First-principles data

r2SCAN gives hexagonal Gd2NiP2 (space group P63/mmc) a ΔHf of -1.5 eV/atom.